DFT (LDA) predicts that a 2D sheet of ordered In<sub>0.5</sub>Ga<sub>0.5</sub>Se<sub>0.375</sub>S<sub>0.125</sub>Te<sub>0.5</sub> (remark: doubtful: it includes the strain energy of another functional's geometry) has an enthalpy of mixing from the two-dimensional end members InGaSeTe and InGaSTe of the same structure type of -0.581 meV atom⁻¹. rSCAN gives a 2D sheet of ordered In<sub>0.5</sub>Ga<sub>0.5</sub>Se<sub>0.25</sub>S<sub>0.25</sub>Te<sub>0.5</sub> (remark: doubtful: it includes the strain energy of another functional's geometry) an enthalpy of mixing from the two-dimensional end members InGaSeTe and InGaSTe of the same structure type of -0.688 meV atom⁻¹.